Calculated properties

| Formula | System | Functional | Remark | Lower bound on the orders of magnitude by which uptake is faster on Cu(111) than on HfO2 at 150 °C | Lower bound on the orders of magnitude by which uptake is faster on Cu(111) than on HfO2 at 250 °C | Lower bound on the orders of magnitude by which uptake is faster on Cu(111) than on HfO2 at 350 °C | Upper bound on log10 of the uptake-rate ratio, Cu(111) to HfO2, at 150 °C | Upper bound on log10 of the uptake-rate ratio, Cu(111) to HfO2, at 250 °C | Upper bound on log10 of the uptake-rate ratio, Cu(111) to HfO2, at 350 °C |
|---|---|---|---|---|---|---|---|---|---|
| bare Cu(111) versus amorphous HfO2 with 6.7 OH per nm² | initial uptake of HfCl4 after the inhibitor diethyl sulfide (100 Pa; a layer with a one-molecule gap in each cell wherever it stays), precursor at 10 Pa | transition-state theory on rev-vdW-DF2//r2SCAN+rVV10 (no better than guessing on published processes) | this method missed its lab check on sticking probabilities; first steps on ideal surfaces, not a film's selectivity; one patch of a glass that a learned potential made; the limits are for a further step that takes 1 s or no time; this approach missed its lab check on selectivity; uptake on Cu(111) is rough; uptake on HfO2 may be too high | -8.8 | -10.2 | -11.1 | 0.0 | 0.0 | -0.1 |